compound & symmetry & method & result \\
\hline
ScPdZnGa & F-43m & DFT (r2SCAN) & interband ε2 (3 eV) 8.8; interband ε2 (5 eV) 13 \\
C12H13ClN2O3 & P21 & r2SCAN+rVV10 & electron effective mass 17.00 m_e \\
Ba5Gd8Zn4O21 & I4/m & DFT (r2SCAN) & electrons per atom (filled shells, Zn 3d) 9.9; band centre from the valence band top (filled shells, Zn 3d) -4.98 eV; electrons per atom (filled shells, O 2p) 5.1; band centre from the valence band top (filled shells, O 2p) -1.93 eV \\
Mg5Au6Ga & Immm & DFT (r2SCAN) & nearest neighbours (Au–Ga) 2.77 Å; nearest neighbours (Mg–Au) 2.80 Å \\